Crystal & Symmetry & System & Method & Remark & Result \\
\hline
amorphous indium zinc oxide (1:1 In:Zn) with one O replaced by F & - & O position, pre-defect bond distances (Å): 1.95 (Zn), 2.07 (In), 2.08 (Zn), 2.14 (In), E_C − E_F = 0, ref. ½F2 and ½O2 & HISS & a learned potential made the glass; not checked against measurements; one site in one model & E_form, charge state +1 -0.81 eV \\
NiAl & Pm-3m & Cu migration by the vacancy mechanism, on Ni's site, paired with a vacancy of Ni & r2SCAN & - & Bader charge of Cu in the lowest-energy configuration -1.43 e; local magnetic moment on Cu in the most stable configuration 0.0 μ_B; ground-state relaxation volume -0.9 Å³; shortest Cu–Al interatomic distance in the most stable configuration 2.50 angstrom; shortest Cu–Ni interatomic distance in the most stable configuration 2.85 angstrom \\
clean Ru(0001) surface & - & I atom (bonded to 3 Ru of the surface) of reacted HI (split into I (on Ru) and H (on Ru)), coverage = 0.99/nm2 & PBEsol ΔSCF on r2SCAN+rVV10 geometries & not checked against measurements; other products may be lower & I 3d5/2 core-electron binding energy shift (ΔCEBE) relative to I bound to H in an isolated HI molecule once the adsorbate-free substrate's work function is added -2.40 eV \\
amorphous SiO2 with 4.1 OH/nm² & - & reaction [C2H3O2]* + Ru(acac)3 → acac* + [C2H3O2]Ru(acac)2 (Ru(acac)3 = tris(acetylacetonato)ruthenium) at a full inhibitor layer of acetic acid (bound by AcOH + OH* → C2H3O2* + H2O; 3.4 per nm²), at a gas pressure of 10 Pa, in a 1.45 nm² simulation cell & transition-state theory on r2SCAN+rVV10 & not checked against measurements; crowded by its periodic images; from a constrained structure, not a true saddle; one patch of a glass that a learned potential made; the slab has a lower form; with estimated vibrations & log10 of the net turnover frequency in s⁻¹ at 150 °C, neglecting competing reactions -19.4; log10 of the net turnover frequency in s⁻¹ at 250 °C, neglecting competing reactions -16.7; log10 of the net turnover frequency in s⁻¹ at 350 °C, neglecting competing reactions -14.8 \\
C–Cd pair (neutral atoms, isolated) & - & lowest-lying electronic state obtained & scalar-relativistic r2SCAN & - & highest occupied orbital eigenvalue ε_H at 0.15 Å -4.70 eV; highest occupied orbital eigenvalue ε_H at 0.2 Å -5.65 eV; highest occupied orbital eigenvalue ε_H at 0.25 Å -5.38 eV; highest occupied orbital eigenvalue ε_H at 0.3 Å -5.30 eV; highest occupied orbital eigenvalue ε_H at 0.35 Å -5.40 eV; highest occupied orbital eigenvalue ε_H at 0.4 Å -5.40 eV \\
periclase (magnesium oxide) & - & Ag interstitial, under the most favourable growth conditions for the dopant, Δμ_Ag = 0 eV relative to the elemental phase & r2SCAN with HSE06 band edges & a lower state may be missing; an unsure finite-size correction; not checked against measurements & E_form at the VBM (q = +3) 5.04 eV; E_form at the VBM (q = +2) 5.49 eV \\
loss of CO⁺ from gaseous Mo(CO)3(PH3)⁺ to leave neutral Mo(CO)2(PH3) & - & - & ωB97M-V//ωB97X-D3(BJ) & not checked against measurements; far from the other functionals & ΔE_diss(0 K) 8.82 eV \\
V_O in amorphous In-Zn-O (In:Zn = 1:3 at. ratio) & - & structure 7, 153 atoms per cell & HSE06 (relaxed in HSE06) + transition-state theory with r2SCAN prefactors & a learned potential made the glass; not checked against measurements; corrected for the glass's own relaxation & log10 D_eff [cm²/s] (T = 400 °C, E_F = CBM, trapping at q = 0) -11.1 \\
oxidation of the Si–Ge bond in the SiGe cluster model SiH2F-GeH3 by HO2⁻ in water & - & 3 additional explicit water molecules, 1 M etchant, stepwise oxidation & ωB97M-V/SMD//B3LYP-D4 & this method missed its lab check; another path, with a much lower barrier, may be taken instead; ωB97M-V's barriers for Ge and SiGe are far above those from measured etch rates & contribution of the gas-phase electronic energy to Δ‡G at T = 25 °C 17.2 kJ mol⁻¹; implicit solvation contribution to the free energy barrier at 25 °C 22.1 kJ mol⁻¹; vibrational zero-point term in the activation Gibbs energy at T = 25 °C -4.9 kJ mol⁻¹; thermal enthalpy contribution to ΔG‡ at 25 °C -0.7 kJ mol⁻¹; entropy correction (-TΔS) to the Gibbs activation energy at 25 °C 2.7 kJ mol⁻¹ \\
electron-attachment-induced cleavage of vapor-phase AlOCl2 into neutral AlCl2 and the atomic oxygen anion & - & - & B2GP-PLYP-D3(BJ)//ωB97X-D3(BJ) & not checked against measurements & thermodynamic threshold (T = 0 K) 3.11 eV \\
non-crystalline RuO2 skin on Ru(0001) carrying 3.8 OH groups per nm² (native oxide of ruthenium, modelled) & - & reaction OH* + BuSH → SBu* + H2O (BuSH = butanethiol), slab cell with a surface area of 1.57 nm² & rev-vdW-DF2//r2SCAN+rVV10 & not checked against measurements; its electronic state is in doubt; one patch of a glass that a learned potential made & final-state energy with products adsorbed, relative to reactants at infinite separation -1.74 eV \\
polar orthorhombic (space group No. 29) ZrO2 with Ce on 12.5% of cation sites, the dopants arranged to fill adjacent cation planes normal to c in turn & - & zero stress, Zr28Ce4O64 supercell, homogeneous polarization switching via the tetragonal phase & LDA & not checked against measurements & polarisation switching barrier 9.0 meV per formula unit; ΔE(reversed − initial), same dopant site occupancy 0.0 meV per formula unit; P_s along c (ΔP/2) 48.2 μC/cm² \\
bare W(110) & - & reaction HfCp(OMe)3 → C8H13HfO3* + H* (by C-H scission; HfCp(OMe)3 = (cyclopentadienyl)trimethoxohafnium) at a full inhibitor layer of (dimethylamino)trimethylsilane (bound by SiMe3(NMe2) → SiC5H14N* + ½ H2; 2.0 per nm²), less one molecule per cell,, 1.48 nm² cell, gas at 10 Pa & transition-state theory on optB88-vdW//r2SCAN+rVV10 & not checked against measurements; other bonds change too; with estimated vibrations & log10 of the net turnover frequency in s⁻¹ at 150 °C, neglecting competing reactions 0.6; log10 of the net turnover frequency in s⁻¹ at 250 °C, neglecting competing reactions 2.9; log10 of the net turnover frequency in s⁻¹ at 350 °C, neglecting competing reactions 4.0 \\
a-GaZnO (Ga:Zn = 2:1) & - & Ga atom (bonded to 4 O; to 5 O without the defect; 2.31 Å from the defect) at an O vacancy (charge 0; the missing O was bonded to 3 Ga; nearest metals Ga at 1.4 Å, Ga at 1.6 Å, Ga at 2.3 Å, Zn at 3.2 Å and Ga at 3.3 Å) & HSE06 on r2SCAN geometries & such values missed their lab check; a learned potential made the glass; the sign means little, as η is near 1 & ⁷¹Ga NMR quadrupolar coupling parameter C_Q 14.7 MHz \\
amorphous In-Ga-Zn-O (In:Ga:Zn = 4:1:1) & - & O atom (bonded to 4 In; 3.15 Å from the defect) at an O vacancy (charge 0; the missing O was bonded to 2 In, 1 Ga and 1 Zn; nearest metals Ga at 1.3 Å, In at 2.0 Å, In at 2.4 Å, Zn at 2.5 Å and In at 3.5 Å) & r2SCAN & such values missed their lab check; a learned potential made the glass & ¹⁷O quadrupole coupling constant (C_Q) -2.41 MHz; electric-field-gradient (EFG) asymmetry η 0.84 \\
dissociation of adsorbed Si2H6 into adsorbed SiH3SiH2 and H on the Si-terminated C54-TiSi2(111) surface precovered with 4.4 CH3CH(CH3)O/nm² & - & lateral cell area: 1.36 nm² & optB88-vdW//rev-vdW-DF2 & the same calculation in rev-vdW-DF2 missed its lab check on clean surfaces' barriers; the layer has a lower arrangement that the search missed; the surface itself rearranges; counts from the reactant's rearranged layer; the top may be too high, as its layer is in a higher form than the reactant's; the search may have missed a lower arrangement of the layer; the barrier may be far too high, as the top wasn't joined to the reactant; no saddle, as the path falls straight to the products; further bonds break past the saddle & E_max of the proposed path vs. gas-phase reactant 0.96 eV \\
CH3CH2C(O)CHCCHCH on Ir(211) & - & - & rev-vdW-DF2 & - & shortest C–Ir bond length between adsorbate and surface 2.00 angstrom; shortest O–Ir bond length between adsorbate and surface 2.11 angstrom; maximum C–C bond distance in the adsorbate 1.52 angstrom; C–O bond length in the adsorbate 1.28 angstrom \\
one In atom on a free-standing trigonal-prismatic (1H) MoSe2 monolayer missing one Se atom from its upper face & - & - & RPBE on r2SCAN+rVV10 geometries & not checked against measurements & E_b(top→bottom) through the sheet, referenced to the landing site 5.67 eV; bottom-to-top penetration barrier (E_b) from the as-landed adsorbed state 5.11 eV \\
amorphous In-Ga-Zn-O (In:Ga:Zn = 1:3:2) & - & Ga atom (bonded to 4 O; 3.55 Å from the defect) at interstitial H (charge -1; as H on metal; nearest metals Zn at 1.9 Å, In at 1.9 Å, Ga at 2.6 Å, In at 2.8 Å and Zn at 2.8 Å) & r2SCAN & such values missed their lab check; a learned potential made the glass; usually not the lowest form at this charge; includes a lasting rearrangement of the glass & ⁷¹Ga NMR quadrupolar coupling parameter C_Q 33.2 MHz; electric-field-gradient (EFG) asymmetry η 0.42 \\
fully passivated Si(100)-2×1 with one NH2 on each dimer atom along one side of the row and one H on each along the other & - & band of the antisymmetric N-H stretch of NH2 bonded to Hf and Si (one mode per cell) at the reacting site after the step N-H* + HfCl4 → N-HfCl3* + HCl, A_cell = 1.2 nm² & PBEsol & the product may have lower forms & harmonic frequency 3400 cm⁻¹ \\
S substitution for Cu at the (101)[010] symmetric tilt GB in CuAl2 (θ phase) & - & solute swapped for a Cu atom 1.4 Å from the plane of the boundary, one per 0.92 nm² of boundary area & r2SCAN & not checked against measurements; a lower structure of the clean boundary exists; the solute relaxes over 1 Å off that site & segregation energy relative to a substitutional site in bulk CuAl2 (negative = favorable segregation) -0.53 eV \\
amorphous In-Ga-Zn-O (In:Ga:Zn = 1:1:2) & - & O atom (neighbours Ga at 1.88 Å (which has 4 O), In at 2.06 Å (5 O), In at 2.19 Å (6 O)), quenched structure 2, no defects & HSE06 ΔSCF on r2SCAN geometries & not checked against measurements; a learned potential made the glass & E_B(O 1s) − ⟨E_B(O 1s, defect-free film)⟩ 0.17 eV \\
a-Al2SiO5 & - & one N2 molecule & r2SCAN+rVV10 & not checked against measurements; a learned potential made the glass; in some cells counted from a lower form of the glass & binding energy at the deepest site in the host (free gas as zero, negative if bound, median across 5 cells) 0.10 eV; zero-point-corrected solution energy at the lowest-energy site (gas-phase reference, negative when bound, median over 5 cells) 0.16 eV \\
rutile TiO2 with 1 Ge for Ti in 8 formula units & - & (101) film clamped to the lattice of MoO2, space group P1, the ideal rutile cell's axes, single domain at 0 K and fixed strain & r2SCAN+rVV10 with PBEsol's Born charges and ε∞ & this method missed its lab check; the cell is polar, so this may be a frozen ferroelectric's response; undoped rutile TiO2 comes out much too soft & mean static dielectric constant ε_0 101; out-of-plane static dielectric constant 88.6; static relative permittivity along the a axis 89.4; ε_b(0) 94.0; static ε_r along c 120 \\